formula, space group, theory, density [g/cm³], experiment
sodium manganese(III) oxide (NaMnO₂), "Pnnm, #58", r2SCAN+U+rVV10, 4.13, "NaMnO2 (β, Pmmn): density 4.2 g/cm³"